At the HSEsol level, Hf3S5Te [P3m1, #156] shows a calculated band gap of 0.0 eV.
At the DFT-PBEsol level, silver thioaluminate (AgAlS2) [P3m1, #156] (+1% uniaxial strain along [11-20]) shows a calculated band gap of 1.7 eV. As measured, unstrained AgAlS2 (chalcopyrite, I-42d) has a band gap of 3.13 eV.
According to rVV10, C4H7I2NS2 [Cc] has a calculated band gap of 2.0 eV.
According to r²SCAN0, C2N2Se [Pbca, #61] (on the lattice of C2N2S) has a calculated band gap of 5.5 eV.